DFT results

NH2/NH-terminated amorphous Si3N4 (4.3 NH2/nm², 4.3 NH/nm²), Mo(CO)6 adsorbed on a full inhibitor layer of acetylacetone (enol) (bound by Hacac + NH2* → C5H7O2* + NH3; 3.4 per nm²), 1.16 nm² surface unit cell, gas-phase pressure of 10 Pa
functional: transition-state theory on r²SCAN+rVV10
remark: not checked against measurements; one patch of a glass that a learned potential made; the slab has a lower form; with estimated vibrations
log10 θeq of the intact molecule at 250 °C, neglecting reactions: -8.4

a-SiO2 (4.1 OH/nm²), HfCl4 adsorbed on a full inhibitor layer of (dimethylamino)trimethylsilane (bound by SiMe3(NMe2) + H* → SiC3H9* + C2H7N; 2.8 per nm²), 1.45 nm² surface unit cell, gas-phase pressure of 10 Pa
functional: transition-state theory on ωB97M-V//r²SCAN+rVV10
remark: not checked against measurements; one patch of a glass that a learned potential made; the slab has a lower form; with estimated vibrations
log10 θeq of the intact molecule at 250 °C, neglecting reactions: -7.5

W (110), bare, MoCl5 adsorbed on a full inhibitor layer of C6H6 (bound by C6H6 → C6H5* + ½ H2; 2.7 per nm²), less one molecule per cell,, 1.48 nm² surface unit cell, gas-phase pressure of 10 Pa
functional: transition-state theory on optB88-vdW//r²SCAN+rVV10
remark: not checked against measurements; with estimated vibrations
log10 θeq of the intact molecule at 400 °C, neglecting reactions: 0.0

Ru (0001), bare, H2 adsorbed on a full inhibitor layer of (dimethylamino)trimethylsilane (bound by SiMe3(NMe2) → SiC5H14N* + ½ H2; 1.9 per nm²), 1.57 nm² surface unit cell, gas-phase pressure of 10 Pa
functional: transition-state theory on r²SCAN+rVV10
remark: this method missed its lab check on layers' densities and losses; includes a rearrangement of the surface; the adsorbed molecule has a nearly broken bond
log10 θeq of the intact molecule at 250 °C, neglecting reactions: -7.4